Calculated properties

According to r2SCAN+rVV10, the AlCl₃ adsorption complex on clean Co(0001) (coverage 1.19 × 10¹⁴ cm⁻², molecular state) (remark: at best metastable, as a reacted form is lower in r2SCAN+rVV10) has a shortest adsorbate–surface Cl–Co distance of 2.58 Å, a shortest adsorbate–surface Al–Co distance of 2.28 Å and a largest change in Al-Cl bond length on adsorption of 0.129 Å.